First-principles data

When the (110) face of Rh2CoSe6 (#12) (3.6 Å film) is calculated with DFT (r2SCAN), the E_vac − EF is 4.94 eV. We ran DFT (PBEsol) on a Gd-for-Y substitution (4-fold site) in Y3Si2 (#127) (1 in 18) and found that its average DOS within approximately ±0.4 eV of the Fermi level is 0.842 states/eV per atom, its spin polarization P close to the Fermi level is 0.95 %, its cell spin magnetic moment is 8.111 μB and its largest local spin magnetic moment μ_spin is 7.198 μB. We ran HISS on the (10-10) face of HfZrSn (#189) (20.0 Å film) and found that its calculated band gap is 0.00 eV. When the (101) face of Ti3Ir2Pd (#123) (11.1 Å film) is calculated with DFT (PBEsol), the surface energy per unit area is 2.54 J/m^2. We ran hybrid DFT (HSE06) on the (010) face of Sc6As2S (#12) (3.7 Å film) (remark: doubtful: it includes the strain energy of another functional's geometry) and found that its surface energy per unit area is 1.32 J/m^2. We ran hybrid DFT (HSE06) on the (010) surface of Sc6Ge2PTe3 (C2/m) (17.7 Å film) and found that its average DOS within approximately ±0.2 eV of the Fermi level is 0.259 states/eV per atom. We ran hybrid DFT (HSE06) on the (100) face of Nb2Rh (#140) (12.4 Å film) (remark: doubtful: it includes the strain energy of another functional's geometry) and found that its surface energy per unit area is 2.59 J/m^2. We ran sX-LDA on Zn5SSe3Te (#1) and found that its calculated largest energy gap near the Fermi level is 1.738 eV and its calculated E_gap (HOMO-LUMO) is 1.738 eV.